vacuum-separated Hf<sub>0.5</sub>Zr<sub>0.5</sub>O<sub>2</sub> (100) slab containing 6 cation planes and constructed from the non-centrosymmetric orthorhombic structure (space group Pca2_1), polar axis c, Hf and Zr in alternate planes, 2×1 cell, bare | HSE06 on r²SCAN+rVV10 geometries (remark: not checked against measurements) | specific surface energy (mean of both faces) 1.42 J/m2 | ΔE<sub>tot</sub> w.r.t. the bulk P21/c phase 443.0 meV per cation | bulk energy of the parent phase with respect to monoclinic P21/c bulk 66.5 meV per cation | E<sub>vac</sub> at the face with positive polarisation charge referenced to E<sub>vac</sub> at the face with negative polarisation charge -0.77 eV
R3m-phase InGaZnO<sub>4</sub> doped on the In site at Si/(Si + In) = 11.1 at.% (1.4×10²¹ Si atoms/cm³), crystal with Ga and Zn in separate layers, periodic array of neutral dopants, at the undoped r2SCAN lattice, no spin-orbit coupling | TASK on r²SCAN geometries (remark: not checked against measurements) | rms electron–impurity matrix element times supercell volume at momentum transfer 0.73 Å⁻¹, 1.51 eV from the band edge 50 eV Å³
non-polar orthorhombic (Pbcn) Hf0.5Zr0.5O2 with Be on 3.12% of the cation sites and compensating vacancies on 1.56% of the O sites, stress-free, one quasi-random Zr16Hf15BeO63 cell | DFT (r2SCAN) (remark: not checked against measurements) | energy relative to the polar orthorhombic Pca2_1 phase 50.6 meV per formula unit
the aqueous reaction NH2OH + Ge(OH)3(OSiH3) → Ge(OH)3(ONH2) + SiH3(OH), undissociated molecules at 1 mol/L in pure water, no explicit solvent | r²SCAN-D4/SMD//B3LYP-D4 (remark: checked against only a few measurements) | Δ<sub>r</sub>G(25 °C) 12.2 kJ/mol
α-MoGe<sub>2</sub>, r2SCAN structure, axes b < a < c | r²SCAN + Boltzmann transport with a constant mean free path (remark: this method missed its lab check; a component's sign depends on the scattering that is assumed; the bands' parts of the mean Hall coefficient nearly cancel, so unequal scattering could change even its sign) | normal Hall coefficient at 295 K (low field along a, negative for n-type conduction) 36.9 ×10⁻¹⁰ m³/C | 295 K ordinary Hall coeff. (low field, B along b, − for electrons, + for holes) -49.4 ×10⁻¹⁰ m³/C | low-field ordinary R<sub>H</sub> (295 K, H ∥ c) -12.9 ×10⁻¹⁰ m³/C | orientationally averaged weak-field ordinary Hall coefficient at 295 K -8.46 ×10⁻¹⁰ m³/C
single Sb_Rh defect on a site 4.5 Å under the stepped (211) surface of Rh | rev-vdW-DF2 | h_Sb above the clean-surface top atomic plane -4.52 Å | off-center displacement of Sb 0.02 Å | shortest Sb–Rh distance 2.72 Å | partial charge on Sb from Bader analysis 0.73 e | maximal displacement magnitude among host atoms 0.08 Å
SnCl<sub>4</sub> on the 2×1 reconstructed Si(100) surface terminated by one Cl per dimer atom, coverage 0.85 per nm², intact | ωB97M-V//r²SCAN+rVV10 (remark: not checked against measurements) | adsorption energy E<sub>ads</sub> (negative = exothermic) -0.37 eV
m-HfO<sub>2</sub>, pair made of a Si-for-Hf substitution and a C-for-O substitution, in its lowest form at each charge | DFT (r2SCAN) (remark: its two charges lie on unlike sites or axes; not checked against measurements) | ε(2+/2−) − E<sub>v</sub> 2.58 eV | shift per unit pressure of the (+2/-2) defect level measured from the valence band edge, E<sub>T</sub> − E<sub>V</sub> 16 meV/GPa | ∂(E<sub>CBM</sub> − ε(+2/-2))/∂P -10 meV/GPa
B2 NiAl [Pm-3m], In-for-Al substitution | RPBE (remark: not checked against measurements) | defect relaxation volume 8.0 Å³ | rate of change of formation energy with (001) in-plane biaxial tensile strain -51 meV/% | formation energy change per unit tensile strain under [100] uniaxial stress -15 meV/%
β-Si3N4 [P63/m], Sb on N's site, on the N site with 3 Si neighbours at a mean 1.74 Å, net spin 0 μB at charge +4 and 1 μB at charge +3 | HISS (remark: it has rearranged away from the named sites; an unsure charge correction; this method missed its lab check) | ε(4+/3+) − E<sub>v</sub> 0.42 eV | E<sub>c</sub> − ε(4+/3+) 6.20 eV
antipolar orthorhombic HfO<sub>2</sub> (space group Pbca) in which yttrium and scandium substitute for 3.12% and 3.12% of the cations, respectively, and 1.56% of the oxygen sites are left empty to compensate, stress-free, one quasi-random Hf30YScO63 cell | HSE06 on r²SCAN+rVV10 geometries (remark: not checked against measurements) | energy relative to the polar orthorhombic Pca2_1 phase -9.1 meV per formula unit
dehydrated amorphous SiO<sub>2</sub> with strained, exposed Si sites and 1.4 free OH/nm², O atom (bonded to C and Si, and to Si of the surface; O-C 1.44 Å, O-Si 1.92 Å, O-surface Si 1.75 Å) of intact adsorbed Si(nPr)(OMe)3, coverage 0.69 per nm² | r²SCAN ΔSCF on r²SCAN+rVV10 geometries (remark: its lab check passed, but had no case like this; one small patch, and a learned potential made the glass; the surface is metastable, as it has a lower form) | oxygen 1s ionisation energy referred to the adsorbate-free surface's vacuum level after calibration against a single measured line 539.43 eV | O 1s core-level shift with respect to the substrate line 1.26 eV | initial-state component of the O 1s binding energy shift with respect to the substrate line 1.50 eV | final-state (screening) contribution to the O 1s binding energy shift from the substrate line -0.24 eV
SiBr<sub>2</sub>Cl<sub>2</sub>* → SiBr<sub>2</sub>Cl* + Cl* on the Si/Ti-terminated C54-TiSi<sub>2</sub>(131) surface (lattice parameters a < b < c) | rev-vdW-DF2 (remark: not checked against measurements) | reaction energy E<sub>rxn</sub>, non-interacting separate adsorbates -2.77 eV
H<sub>2</sub>S adsorbate on bixbyite In<sub>2</sub>O<sub>3</sub>(111) bearing 10.1 F per nm² from fluorination, coverage 0.56 per nm², intact | rev-vdW-DF2//r²SCAN+rVV10 (remark: not checked against measurements; one of several forms of this termination; a bond of the surface opens) | adsorption energy E<sub>ads</sub> (negative = exothermic) -1.04 eV
the bcc Mo(110) / 14.2 O atoms per nm² / bcc Mo(110) junction, listed from the bottom up, close-packed rows parallel | RPBE (remark: the same calculation in r2SCAN missed its lab check; an idealized interface) | separation energy per unit area at the weakest plane 0.85 J/m2
Zr<sub>4</sub>Al<sub>3</sub> [P6/mmm], 0.2 at.% excess Zr | r²SCAN + dilute-defect thermodynamics (remark: this method missed its lab check on diffusion in compounds; a lower path may exist) | effective activation energy of Al vacancy diffusion along the c axis at 300 °C (formation + migration) 7.99 eV | effective diffusion activation energy, interstitial Al, c direction, 300 °C, including formation and migration contributions 6.34 eV | effective diffusion activation energy, interstitial Zr, c direction, 300 °C, including formation and migration contributions 5.13 eV